First-principles data

## CoAg in R-3m
DFT (PBE) results
cell volume per atom: 14.6 Å³ per atom